Calculated properties

Crystal  Case  Theory  Remark  Result
hydroxylated α-Al2O3(0001), with 15.3 bridging OH per nm²  O atom (in C6H14AlO2; bonded to C and Al; accepting an H bond from O; one of 2 alike) of the adsorbed product of the step O-H* + Al(OiPr)3 → O-Al(OiPr)2* + iPrOH, coverage 0.73 per nm²  r2SCAN+rVV10  the product may have lower forms  bond distance R(O–C) 1.40 angstrom; bond distance R(O–Al) 1.80 angstrom; hydrogen-bond distance to the H of the donor O–H group 1.77 angstrom; height above the topmost non-hydrogen atom of the adsorbate-free surface 2.1 angstrom
bare (110)-oriented molybdenum surface  O atom (bonded to C and Si, and to Mo of the surface; one of 2 alike) of intact adsorbed SiPh(OMe)3, surface concentration Γ = 0.65 nm⁻²  r2SCAN+rVV10  -  bond distance R(O–C) 1.45 angstrom; bond distance R(O–Si) 1.66 angstrom; adsorbate–surface O–Mo bond length 2.27 angstrom; height above the topmost non-hydrogen atom of the adsorbate-free surface 2.4 angstrom